{"formula": "LiZnSb", "sg": "Cmc2_1", "case": "indium incorporated on the zinc sublattice (In_Zn), substitution level 1/8", "xc": "DFT (PBE)", "remark": "doubtful: it includes the strain energy of another functional's geometry", "substitution energy [eV]": 0.59}
{"formula": "GaGe2SbTe5", "sg": "P3m1", "xc": "vdW-DF-cx", "N(E) within ~0.4 eV of E_F [states/eV per atom]": 0.327}
{"formula": "CuMnO2", "sg": "C2/m", "case": "magnesium incorporated on the manganese sublattice (Mg_Mn), substitution level 1/9", "xc": "r2SCAN meta-GGA", "remark": "not the ground state; doubtful: it includes the strain energy of another functional's geometry", "substitution energy [eV]": -1.66}
{"formula": "LaTe3", "case": "sheet", "xc": "r2SCAN meta-GGA", "work function Φ [eV]": 5.73}
{"formula": "TaNb3N4", "sg": "Imm2", "case": "neutral Nb vacancy (site 1 of 2), 32-atom cell", "xc": "r2SCAN meta-GGA", "N(E) within ~0.4 eV of E_F [states/eV per atom]": 0.254}
{"formula": "MnP-type PdSi(100) surface", "case": "film thickness 5.6 Å", "xc": "PW91", "work function Φ [eV]": 4.94}
{"formula": "ordered Sc0.75Al0.25N", "sg": "I4/mmm", "case": "neutral aluminum vacancy (V_Al), periodic cell with 32 atoms", "xc": "DFT (PBE)", "remark": "doubtful: the moment doesn't fit the electron count, so bands are partly filled on this k-mesh", "theoretical largest energy gap near the Fermi level [eV]": 0.456, "theoretical energy separation between the highest filled and lowest empty states [eV]": 0.000}
{"formula": "Mg2SnBr6", "sg": "C2/m", "case": "free-standing 2D crystal, 1 ML", "xc": "PET-OMat-S+D3(BJ) (machine-learned potential)", "E_f [eV per atom]": -1.47}
{"formula": "Ru2WN3", "sg": "P3m1", "case": "neutral tungsten vacancy (V_W) (site 2 of 2), periodic cell with 48 atoms", "xc": "r2SCAN meta-GGA", "N(E) within ~0.4 eV of E_F [states/eV per atom]": 0.549}
{"formula": "PbMgSeTe", "sg": "R3m", "case": "neutral tellurium vacancy (V_Te), periodic cell with 28 atoms", "xc": "HSE06@PBE", "remark": "doubtful", "theoretical largest energy gap near the Fermi level [eV]": 0.776}
{"formula": "PbSbO2Br", "sg": "I4mm", "case": "neutral Br vacancy, 25-atom cell", "xc": "DFT-LDA", "remark": "doubtful", "total magnetic moment per cell [Bohr magnetons]": 0.000, "highest spin magnetic moment among all atomic sites [Bohr magnetons]": 0.000}
{"formula": "GeSe2", "sg": "Pa-3", "case": "(110) surface, 9.6 Å film", "xc": "DFT-LDA", "VBM depth below vacuum [eV]": 4.75}